Computed values

- Fm-3m CoSi2(111) on P63/mmc Ru(0001): r²SCAN+rVV10 ideal work of separation 4.39 J m-2, smallest cross-interface atomic separation 2.28 angstrom, work function difference (CoSi$_{2}$ minus Ru) 0.10 eV
- Ta$_{3}$N$_{5}$(110)/BiTaO$_{4}$(010): r²SCAN+rVV10 ideal work of separation 0.85 J m-2, smallest cross-interface atomic separation 1.94 angstrom, interfacial dipole energy 1.75 eV
- Al(001) on top of TiSi-terminated Ti$_{5}$Si$_{3}$(10$\bar{1}$1): r²SCAN+rVV10 (remark: this method failed its lab check) ideal work of separation 2.70 J m-2, W$_{ad}$ (capped at 2γ_metal) 2.39 J m-2, contact angle θ 0 degrees
- As(0001)/In(101): r²SCAN+rVV10 ideal work of separation 0.58 J m-2, smallest cross-interface atomic separation 2.97 angstrom, work function difference (As minus In) 0.43 eV
- Fm-3m Pt(100) on Pbca PdSe2(001): r²SCAN+rVV10 (remark: this method failed a lab check: work of separation) ideal work of separation 1.77 J m-2
- Ag(100)/BaZnOS(010): r²SCAN+rVV10 (remark: this method failed a lab check: work of separation) ideal work of separation 0.78 J m-2
- NiB(010)/MgO(100): r²SCAN+rVV10 (remark: this method failed a lab check: work of separation) ideal work of separation 1.45 J m-2
- Fe$_{2}$B(001)/MgI$_{2}$(0001): r²SCAN+rVV10 (remark: this method failed a lab check: work of separation) ideal work of separation 0.28 J m-2
- Au(111)/GdAlO$_{3}$(110): r²SCAN+rVV10 (remark: this method failed a lab check: work of separation) ideal work of separation 0.68 J m-2
- NiAl(110)/GaTe(20$\bar{1}$): r²SCAN+rVV10 (remark: this method failed a lab check: work of separation) ideal work of separation 0.34 J m-2
- I4/mmm TiH2(101) on I4/mmm Ca4Bi2O(001): r²SCAN+rVV10 (remark: this method failed a lab check: work of separation) ideal work of separation 0.77 J m-2
- Nb(110) on CoSi(001) (FeSi structure): r²SCAN+rVV10 (remark: this method failed its lab check) ideal work of separation 4.31 J m-2, W$_{ad}$ (capped at 2γ_metal) 4.31 J m-2, contact angle θ 42 degrees
- La$_{2}$GeI$_{2}$ (2L): r²SCAN+rVV10 W$_{sep}$ 0.197 J m-2, shear-mode force constant per unit area 7.4 GPa/nm, interlayer distance between facing atomic planes 3.410 angstrom
- R-3 CaPtF6(11-20) on P4/nmm PbBrF(001): r²SCAN+rVV10 ideal work of separation 0.31 J m-2, smallest cross-interface atomic separation 2.47 angstrom, interfacial dipole energy 0.33 eV
- LaNi$_{2}$(110)/La$_{2}$Hf$_{2}$O$_{7}$(110): r²SCAN+rVV10 (remark: this method failed a lab check: work of separation) ideal work of separation 1.52 J m-2
- Hf$_{3}$Si$_{2}$(100)/PtSi(011): r²SCAN+rVV10 ideal work of separation 3.51 J m-2, smallest cross-interface atomic separation 2.35 angstrom, work function difference (Hf$_{3}$Si$_{2}$ minus PtSi) -1.65 eV
- SiC(110) [F$\bar{4}$3m]/Bi$_{4}$Ge$_{3}$O$_{12}$(110): r²SCAN+rVV10 ideal work of separation 2.37 J m-2, smallest cross-interface atomic separation 1.62 angstrom, interfacial dipole energy 1.39 eV
- CaAg(010)/CaIn$_{2}$P$_{2}$(10$\bar{1}$2): r²SCAN+rVV10 (remark: this method failed a lab check: work of separation) ideal work of separation 1.78 J m-2
- Fddd TiGe2(111) on Pm-3m NiAl(110): r²SCAN+rVV10 ideal work of separation 2.17 J m-2, smallest cross-interface atomic separation 2.26 angstrom, work function difference (TiGe$_{2}$ minus NiAl) -0.50 eV
- RhTe(10$\bar{1}$1)/Bi$_{2}$Se$_{3}$O$_{10}$(11$\bar{1}$): r²SCAN+rVV10 (remark: this method failed a lab check: work of separation) ideal work of separation 0.21 J m-2
- MgAl$_{2}$S$_{4}$ (2L): r²SCAN+rVV10 (remark: this method failed a lab check: work of separation) W$_{sep}$ 0.24 J m-2
- CuGaTe$_{2}$(110)/Ba$_{2}$OTe(001): r²SCAN+rVV10 ideal work of separation 0.32 J m-2, smallest cross-interface atomic separation 2.71 angstrom, interfacial dipole energy 0.97 eV
- Cu$_{2}$GeTe$_{3}$(101)/PtSe$_{2}$(0001): r²SCAN+rVV10 ideal work of separation 0.52 J m-2, smallest cross-interface atomic separation 2.42 angstrom, work function difference (Cu$_{2}$GeTe$_{3}$ minus PtSe$_{2}$) -0.25 eV
- CoSi$_{2}$(111)/YbPd(110): r²SCAN+rVV10 ideal work of separation 2.79 J m-2, smallest cross-interface atomic separation 2.39 angstrom, work function difference (CoSi$_{2}$ minus YbPd) 1.86 eV
- Bi$_{2}$Se$_{3}$(0001)/tetragonal BaTiO$_{3}$(110): r²SCAN+rVV10 ideal work of separation 0.30 J m-2, smallest cross-interface atomic separation 2.73 angstrom, interfacial dipole energy 0.04 eV
- Pb(111) on Hf-ended HfB2(0001) (aluminium diboride structure): r²SCAN+rVV10 ideal work of separation 2.61 J m-2, W$_{ad}$ (capped at 2γ_metal) 0.93 J m-2, contact angle θ 0 degrees, interfacial separation 2.58 angstrom
- ZrW$_{2}$(110)/zinc-blende BN(110): r²SCAN+rVV10 (remark: this method failed a lab check: work of separation) ideal work of separation 2.78 J m-2
- CoAl(110) on AlF3(01−12) (rhombohedral trifluoride structure): r²SCAN+rVV10 (remark: this method failed a lab check: a work of adhesion's change between two substrates) ideal work of separation 0.46 J m-2, W$_{ad}$ (capped at 2γ_metal) 0.46 J m-2, contact angle θ 146 degrees
- Ag(001) on top of MoB$_{2}$(10$\bar{1}$4): r²SCAN+rVV10 ideal work of separation 2.43 J m-2, W$_{ad}$ (capped at 2γ_metal) 2.43 J m-2, contact angle θ 28 degrees, interfacial separation 2.00 angstrom
- Pm-3m CsHgF3(100) on Fm-3m MgS(100): r²SCAN+rVV10 ideal work of separation 1.53 J m-2, smallest cross-interface atomic separation 1.89 angstrom, interfacial dipole energy -0.40 eV
- WP$_{2}$(010)/Pt$_{2}$Si(101): r²SCAN+rVV10 ideal work of separation 1.80 J m-2, smallest cross-interface atomic separation 2.23 angstrom, work function difference (WP$_{2}$ minus Pt$_{2}$Si) -0.04 eV
- P63/mmc AuSn(10-10) on Cmcm Zr3AlN(001): r²SCAN+rVV10 ideal work of separation 2.52 J m-2, smallest cross-interface atomic separation 2.60 angstrom, work function difference (AuSn minus Zr$_{3}$AlN) 0.47 eV